compound	symmetry	system	functional	remark	result
Ta4MoSi3C8	P3m1	N substituting for C (site 4 of 8), 1 in 24	r2SCAN+D3(BJ)	-	electronic density of states near the Fermi level (within about 0.4 eV) 0.412 states/eV per atom
La$_4$PtAu$_3$Ge$_8$	Cm, monoclinic	-	r2SCAN	doubtful	electronic density of states near the Fermi level (within about 0.4 eV) 0.320 states/eV per atom
Pt$_3$In	P6$_3$/mmc, hexagonal	neutral Pt-on-In antisite, simulation box of 24 atoms	TASK	-	electronic density of states near the Fermi level (within about 0.4 eV) 0.853 states/eV per atom
TaNb$_2$MoW$_{12}$	Fmmm, orthorhombic	-	r2SCAN	-	electronic density of states near the Fermi level (within about 0.4 eV) 0.400 states/eV per atom; E$_{mix}$ (ref. NbMoW$_6$ and TaNbW$_6$, both Pmmm) -0.829 meV per atom
Hf$_6$PtAl$_2$	P$\bar{6}$2m, hexagonal	-	r2SCAN+SOC	-	electronic density of states near the Fermi level (within about 0.4 eV) 0.767 states/eV per atom
Ta$_2$NbRu$_4$Co$_5$	Pm, monoclinic	neutral Co-site vacancy (next to 4 Co, 2 Nb, 4 Ru and 2 Ta), simulation box of 24 atoms	r2SCAN	-	electronic density of states near the Fermi level (within about 0.4 eV) 1.027 states/eV per atom
NiAgS4	P2/c	-	r2SCAN+rVV10	-	electronic density of states near the Fermi level (within about 0.4 eV) 0.559 states/eV per atom
HfZrMoIr	F-43m	-	PBEsol	-	electronic density of states near the Fermi level (within about 0.4 eV) 0.804 states/eV per atom
Ag6Ni2RhAu3	Cmmm	-	PBEsol	-	electronic density of states near the Fermi level (within about 0.4 eV) 0.943 states/eV per atom; G$_{VRH}$ 40.82 GPa; Hill Young's modulus E$_H$ 112.5 GPa; max. Γ phonon freq. (computed cell) 218.2 cm^-1; E$_{mix}$ (ref. Ag$_2$NiAu and Ag$_2$RhAu, both P4/mmm) 4.312 meV per atom; Poisson's ratio (Hill) 0.378
Li2UN2	P-3m1	C substituting for N, 1 in 18	MS-PBEl	-	electronic density of states near the Fermi level (within about 0.4 eV) 0.767 states/eV per atom; near-E$_F$ spin polarization 76.76 %; total magnetic moment per cell 16.99 μ_B; highest spin magnetic moment among all atomic sites 1.865 μ_B
Sc2ZrPd	P4/mmm	neutral Sc vacancy, 32-atom cell	vdW-DF3-opt2	-	electronic density of states near the Fermi level (within about 0.4 eV) 1.066 states/eV per atom
NbCo$_4$Cu	F$\bar{4}$3m, cubic	Ir-for-Co substitution, substituted fraction x = 1/16	HSE06	doubtful: the cell isn't fully relaxed	electronic density of states near the Fermi level (within about 0.4 eV) 0.370 states/eV per atom; near-E$_F$ spin polarization -12.07 %; total magnetic moment per cell 23.8 μ_B; highest spin magnetic moment among all atomic sites 2.075 μ_B
Mg$_9$LaY$_2$	R$\bar{3}$m, rhombohedral	Sr-for-La substitution, substituted fraction x = 1/4	r2SCAN	-	electronic density of states near the Fermi level (within about 0.4 eV) 0.792 states/eV per atom
Ti$_2$TaW$_2$N$_5$	P3m1, trigonal	P-for-N substitution (next to 3 Ta and 3 Ti), substituted fraction x = 1/20	HSE06	-	electronic density of states near the Fermi level (within about 0.4 eV) 0.306 states/eV per atom
θ-Al$_2$Cu	-	Ti-for-Cu substitution, 12.5% Ti substitution	LDA	-	electronic density of states near the Fermi level (within about 0.4 eV) 0.385 states/eV per atom
ε-FeSi-type nickel monosilicide	-	Rh-for-Ni substitution, substituted fraction x = 1/16	PBEsol	-	electronic density of states near the Fermi level (within about 0.4 eV) 0.351 states/eV per atom